Calculations on Te₂As₂Se (space group R-3m, no. 166) with LAK (remark: doubtful: it includes the strain energy of another functional's geometry) yield a formation energy of 0.12 eV per atom. Calculations on the (11-20) surface of Pb₃Sn₂Se₅ (space group R-3m, no. 166) (film thickness 6.4 Å) with MVS yield a CBM depth below vacuum of 4.04 eV.